trigonal AgF6FeZn (#163); r2SCAN+U; electron DOS effective mass 47 m₀; effective density of states in the conduction band at 300 K 8.2e+21 cm^-3; energy offset of the next same-spin conduction band 0.00 eV; valence-band hole effective mass 8.8 m₀; m*_DOS,h 15 m₀; effective density of states for holes at T = 300 K 1.5e+21 cm^-3
CaIrP (P213); DFT-r2SCAN; Ir 5d orbital occupancy per atom 8.3; band center ε_5d − E_F of occupied Ir states -2.97 eV; P 3p orbital occupancy per atom 3.9; band center ε_3p − E_F of occupied P states -4.44 eV